When an intermediate of the gas-phase ligand exchange Ru(acac)2(CO)2 + Al(CH3)2Cl → Ru(acac)Cl(CO)2 + Al(acac)(CH3)2 (singlet, with both the old and the new bonds; acac: acetylacetonate) is calculated with ωB97X-D3(BJ), the entropy at 298 K and 1 bar relative to the separated reactants is -198.0 J/(mol K) and the total Hirshfeld charge on the first reactant's atoms is 0.18 e.
We ran ωB97X-D3(BJ) (ωB97X-V for some structures) on the product complex of the gas-phase ligand exchange WO(CH3)3Cl + Al(CH3)3 → WO(CH3)4 + Al(CH3)2Cl (singlet) and found that its entropy at 298 K and 1 bar relative to the separated reactants is -199.2 J/(mol K).
When the product complex of the gas-phase ligand exchange MoO2(acac)2 + Zn(C2H5)2 → MoO2(C2H5)(acac) + Zn(C2H5)(acac) (singlet; acac: acetylacetonate) is calculated with ωB97X-D3(BJ), the entropy at 298 K and 1 bar relative to the separated reactants is -204.8 J/(mol K), the O-Zn distance (additional bond between the two reactants) is 2.11 Å, the O-Zn Mayer bond order (additional bond between the two reactants) is 0.28 and the total Hirshfeld charge on the first reactant's atoms is -0.06 e.
We ran ωB97X-D3(BJ) on the product complex of the gas-phase ligand exchange Nb(N(CH3)2)5 + BH3 → NbH(N(CH3)2)4 + BH2N(CH3)2 (2S+1 = 1) and found that its entropy at 298 K and 1 bar relative to the separated reactants is -182.9 J/(mol K), its N-B distance (additional bond between the two reactants) is 1.59 Å, its N-B Mayer bond order (additional bond between the two reactants) is 0.74 and its total Hirshfeld charge on the first reactant's atoms is 0.31 e.
We ran ωB97X-D3(BJ) on the pre-reactive complex of the gas-phase protonolysis reaction MoO2Cl2 + CH3C(O)OH -> MoO2(CH3C(O)O)Cl + HCl (2S+1 = 1) and found that its entropy at 298 K and 1 bar relative to the separated reactants is -153.2 J/(mol K) and its total Hirshfeld charge on the first reactant's atoms is -0.12 e.
When a gas-phase ligand-exchange intermediate (reactants PtHCl(CO)2 + SiH4, products PtH2(CO)2 + SiH3Cl) (spin singlet, Pt-Cl retained and Pt-H formed, other reacting bonds absent) is calculated with ωB97X-D3(BJ), the entropy at 298 K and 1 bar relative to the separated reactants is -134.9 J/(mol K), the Pt-Si distance (additional bond between the two reactants) is 2.36 Å, the Pt-Si Mayer bond order (additional bond between the two reactants) is 0.79, the H-Si distance (additional bond between the two reactants) is 2.50 Å, the H-Si Mayer bond order (additional bond between the two reactants) is 0.13 and the total Hirshfeld charge on the first reactant's atoms is 0.11 e.
When the encounter complex for gas-phase conversion of WH2(O)F2 and SiH4 into WH3(O)F and SiH3F by ligand exchange (2S+1 = 1) is calculated with ωB97X-D3(BJ), the entropy at 298 K and 1 bar relative to the separated reactants is -118.3 J/(mol K) and the total Hirshfeld charge on the first reactant's atoms is -0.06 e.
When the product complex of the gas-phase ligand exchange AlHCl2 + AlH3 → AlH2Cl + AlH2Cl (singlet) is calculated with ωB97X-D3(BJ), the entropy at 298 K and 1 bar relative to the separated reactants is -150.8 J/(mol K), the Al-Al distance (additional bond between the two reactants) is 2.57 Å, the Al-Al Mayer bond order (additional bond between the two reactants) is 0.39, the Al-H distance (additional bond between the two reactants) is 1.73 Å, the Al-H Mayer bond order (additional bond between the two reactants) is 0.47 and the total Hirshfeld charge on the first reactant's atoms is -0.10 e.
We ran ωB97X-D3(BJ) on an intermediate of the gas-phase ligand exchange Rh(EtCp)(cod) + AlCl3 → Rh(cod)Cl + Al(EtCp)Cl2 (singlet, with both the old and the new bonds; cod: 1,5-cyclooctadiene) and found that its entropy at 298 K and 1 bar relative to the separated reactants is -177.3 J/(mol K) and its total Hirshfeld charge on the first reactant's atoms is 0.25 e.
We ran ωB97X-D3(BJ) on the encounter complex in the gas-phase protolytic reaction of Ti(NH2)Br3 with NH3 yielding Ti(NH2)2Br2 and HBr (2S+1 = 1) and found that its entropy at 298 K and 1 bar relative to the separated reactants is -159.8 J/(mol K) and its total Hirshfeld charge on the first reactant's atoms is -0.22 e.
We ran ωB97X-D3(BJ) on the reactant complex of the gas-phase ligand exchange Zr(N(CH3)2)4 + Zn(C2H5)2 → Zr(N(CH3)2)3(C2H5) + Zn(N(CH3)2)(C2H5) (2S+1 = 1) and found that its entropy at 298 K and 1 bar relative to the separated reactants is -199.8 J/(mol K) and its total Hirshfeld charge on the first reactant's atoms is 0.13 e.
When the reactant complex (RC) for the insertion reaction MoCl4 + SiHCl → Mo(SiHCl2)Cl3 in the gas phase (triplet state) is calculated with ωB97X-D3(BJ), the entropy at 298 K and 1 bar relative to the separated reactants is -156.6 J/(mol K), the Mo-H distance (additional bond between the two reactants) is 1.89 Å, the Mo-H Mayer bond order (additional bond between the two reactants) is 0.36, the total Hirshfeld charge on the first reactant's atoms is 0.04 e and the net spin population on the first reactant's atoms is 1.97.
We ran ωB97X-D3(BJ) on the encounter complex in the gas-phase protolytic reaction of NiCl2 with H2O2 yielding Ni(OOH)Cl and HCl (triplet state) and found that its entropy at 298 K and 1 bar relative to the separated reactants is -130.7 J/(mol K), its total Hirshfeld charge on the first reactant's atoms is -0.15 e and its net spin population on the first reactant's atoms is 1.94.
When the encounter complex for gas-phase conversion of SiH2F2 and AlH3 into SiH3F and AlH2F by ligand exchange (2S+1 = 1) is calculated with ωB97X-D3(BJ), the entropy at 298 K and 1 bar relative to the separated reactants is -134.0 J/(mol K) and the total Hirshfeld charge on the first reactant's atoms is 0.11 e.
When the complex formed between Nb(CH3)3Cl2 and SiCl3 prior to the gas-phase abstraction yielding Nb(CH3)3Cl and SiCl4 (doublet spin state) is calculated with ωB97X-D3(BJ), the entropy at 298 K and 1 bar relative to the separated reactants is -147.8 J/(mol K), the total Hirshfeld charge on the first reactant's atoms is 0.00 e and the net spin population on the first reactant's atoms is 0.05.
When the reactant complex of the gas-phase protolysis Sc(OH)Cl2 + H2O → Sc(OH)2Cl + HCl (singlet) is calculated with ωB97X-D3(BJ), the entropy at 298 K and 1 bar relative to the separated reactants is -131.8 J/(mol K) and the total Hirshfeld charge on the first reactant's atoms is -0.26 e.
We ran ωB97X-D3(BJ) on an intermediate of the gas-phase ligand exchange Rh(CH2CHCH2)3 + Al(N(CH3)2)3 → Rh(CH2CHCH2)2(N(CH3)2) + Al(CH2CHCH2)(N(CH3)2)2 (spin multiplicity 1, containing both the breaking and the forming bonds) and found that its entropy at 298 K and 1 bar relative to the separated reactants is -221.1 J/(mol K) and its total Hirshfeld charge on the first reactant's atoms is 0.18 e.
When the pre-reactive complex in the gas-phase reaction of YCl3 with HN(CH3)2 forming Y(N(CH3)2)Cl2 and HCl (2S+1 = 1) is calculated with ωB97X-D3(BJ), the entropy at 298 K and 1 bar relative to the separated reactants is -155.7 J/(mol K) and the total Hirshfeld charge on the first reactant's atoms is -0.32 e.
We ran ωB97X-D3(BJ) on an intermediate of the gas-phase ligand exchange WO2Cl2 + Al(N(CH3)2)3 → WO2(N(CH3)2)Cl + Al(N(CH3)2)2Cl (spin multiplicity 1, containing both the breaking and the forming bonds) and found that its entropy at 298 K and 1 bar relative to the separated reactants is -189.1 J/(mol K) and its total Hirshfeld charge on the first reactant's atoms is -0.12 e.
When the pre-reaction adduct of Rh(Me-amd)(CO)2 and HI on the gas-phase oxidative-addition path to RhH(Me-amd)I(CO)2 (singlet; Me-amd: N,N'-dimethylacetamidinate) is calculated with ωB97X-D3(BJ), the entropy at 298 K and 1 bar relative to the separated reactants is -144.9 J/(mol K) and the total Hirshfeld charge on the first reactant's atoms is 0.14 e.
We ran ωB97X-D3(BJ) on the reactant complex of the gas-phase ligand exchange Cu(dmap)2 + AlCl3 → Cu(dmap)Cl + Al(dmap)Cl2 (doublet; dmap: 1-dimethylamino-2-propoxide) and found that its entropy at 298 K and 1 bar relative to the separated reactants is -189.2 J/(mol K), its total Hirshfeld charge on the first reactant's atoms is 0.35 e and its net spin population on the first reactant's atoms is 1.00.
We ran ωB97X-D3(BJ) (ωB97X-V for some structures) on the product-side complex on the gas-phase ligand-exchange pathway from WOF4 + In(CH3)3 to WO(CH3)F3 + In(CH3)2F (2S+1 = 1) and found that its entropy at 298 K and 1 bar relative to the separated reactants is -175.3 J/(mol K).
We ran ωB97X-D3(BJ) on the reactant complex of the gas-phase protolysis Ga(CH3)3 + CH3CH(CH3)OH → Ga(CH3CH(CH3)O)(CH3)2 + CH4 (singlet) and found that its entropy at 298 K and 1 bar relative to the separated reactants is -166.9 J/(mol K) and its total Hirshfeld charge on the first reactant's atoms is -0.23 e.
We ran ωB97X-D3(BJ) on the encounter complex in the gas-phase protolytic reaction of Nb(CH3O)3F2 with CH3OH yielding Nb(CH3O)4F and HF (2S+1 = 1) and found that its entropy at 298 K and 1 bar relative to the separated reactants is -156.0 J/(mol K) and its total Hirshfeld charge on the first reactant's atoms is -0.18 e.